Calculated properties

formula, space group, case, functional, work function φ [eV]
Nb6WRh, I4/mmm, "(100) surface, 11.4 Å film", DFT-HSE06, 4.4